DFT results

Compound; Symmetry; System; Method; Remark; Result
zinc-blende gallium(III) antimonide; F4̄3m; iron at an interstitial site; r2SCAN+rVV10 with HSE06 band edges; further charges may be stable; "N_unpaired (q = +1) 3; N_unpaired (q = 0) 2"
LuBiO3; Pnma; N on O's site, site 8d at 0.18 0.56 0.67; r2SCAN with HSE06 band edges; further charges may be stable; "N_unpaired (q = +3) 0.00; N_unpaired (q = +1) 0.00; N_unpaired (q = 0) 1; N_unpaired (q = -1) 0.00"
LaHPo; P6̄m2; native polonium interstitial; r2SCAN with HSE06 band edges; further charges may be stable; "N_unpaired (q = +4) 0.00; N_unpaired (q = +2) 0.00; N_unpaired (q = +1) 1; N_unpaired (q = 0) 0.00; N_unpaired (q = -1) 1; N_unpaired (q = -2) 0.00"
Y₄GeTe₄; C2/m; yttrium-site vacancy, site 4i at 0.41 0 0.09; r2SCAN+rVV10 with HSE06 band edges; further charges may be stable; "N_unpaired (q = +1) 0.00; N_unpaired (q = -2) 1"
ferroelectric strontium bismuth niobium oxide; -; hydrogen at an interstitial site; r2SCAN with HSE06 band edges; -; "N_unpaired (q = +1) 0.00; N_unpaired (q = 0) 1"
BaSr₂GaO₄F; I4/mcm; lanthanum at the barium position; r2SCAN with HSE06 band edges; further charges may be stable; "N_unpaired (q = +1) 0.00; N_unpaired (q = 0) 1"
gallium orthovanadate; C2/m; nitrogen at the oxygen position, site 4i at 0.14 0 1.0; r2SCAN with HSE06 band edges; -; "N_unpaired (q = +3) 0.00; N_unpaired (q = +2) 1; N_unpaired (q = +1) 0.00; N_unpaired (q = -1) 0.00"
divanadium pentoxide; Pnma; chromium at the vanadium position, site 4c at 0.37 0.25 0.02; r2SCAN+rVV10 with HSE06 band edges; further charges may be stable; "N_unpaired (q = +1) 0.00; N_unpaired (q = 0) 1"